Computed values

CdLi2SiO4 in Pmn21, No. 31 / GGA-PBEsol / ρ_calc: 4.137 g/cc / ⟨dNN⟩: 1.786 Å / unit-cell edge length a: 6.455 Å / lattice parameter b: 5.365 Å / c: 5.062 Å / mean interatomic distance between silicon and its 4 nearest neighbouring atoms: 1.649 Å